DFT results

Q: What does RPBE at r2SCAN's lattice give for H<sub>i</sub> in MgO (magnesium oxide) (-1 charge state, T<sub>d</sub> symmetry)?
A: The mean distance from H to 4 Mg neighbours (for the defect's H) is 1.764 Å.